First-principles data

Ag2S [Cmcm]
functional: evGW0@r²SCAN
theoretical band gap: 1.90 eV
experiment: Ag2S (P21/c): band gap 1.03 eV

Ge2Nb2O7 [#12]
functional: optPBE-vdW
volume: 13.5 Å³/atom